HSE06 gives AuInBi(11-20) (P6$_3$mc, #186) (film thickness 6.7 Å) (remark: doubtful: it includes the strain energy of another functional's geometry) a specific surface energy of 0.4 J/m2.
LDA gives Hf$_3$AuCu$_2$Zn$_3$(10-10) (P-62m, #189) (film thickness 12.0 Å) (remark: doubtful: it includes the strain energy of another functional's geometry) a specific surface energy of 2.5 J/m2.
HSE06 gives FeIr$_2$(100) (C2/m, #12) (film thickness 18.6 Å) (remark: not the ground state; doubtful: it includes the strain energy of another functional's geometry) a specific surface energy of 2.7 J/m2.
rev-vdW-DF2 predicts that dicobalt germanide(001) (P4/nmm, #129) (film thickness 11.7 Å) (remark: doubtful: it includes the strain energy of another functional's geometry) has a specific surface energy of 1.4 J/m2.
r2SCAN+rVV10 gives MgTaIr$_2$(110) (P4/mmm, #123) (film thickness 8.5 Å) (remark: doubtful: it includes the strain energy of another functional's geometry) a specific surface energy of 2.6 J/m2.
PET-OMAD-S (machine-learned potential) gives IrIn$_3$(110) (Pnma, #62) (film thickness 13.9 Å) a specific surface energy of 0.9 J/m2.
PET-MAD-S 1.6 (machine-learned potential) gives the (11-20) surface of In2Ga2BAs5 (R3m) (4.0 Å film) a specific surface energy of 0.4 J/m2.
PET-OMat-S (machine-learned potential) predicts that the (101) surface of Ti3WNi2 (P4/mmm) (11.7 Å film) has a specific surface energy of 2.4 J/m2.
vdW-DF3-opt2 predicts that SrAuCuSi$_2$(100) (I-4m2, #119) (film thickness 8.5 Å) (remark: doubtful: it includes the strain energy of another functional's geometry) has a specific surface energy of 1.2 J/m2.
PBEsol+D3(BJ) predicts that sodium tetraiodoaluminate(100) (I-4, #82) (film thickness 17.8 Å) (remark: doubtful: it includes the strain energy of another functional's geometry) has a specific surface energy of 0.1 J/m2.
PET-OMat-S (machine-learned potential) gives the (110) surface of La4YCu5 (P4/mmm) (5.0 Å film) a specific surface energy of 0.6 J/m2.
PET-OMAD-S (machine-learned potential) predicts that the (100) surface of Pb4SnS5 (C2/m) (12.0 Å film) has a specific surface energy of 0.4 J/m2.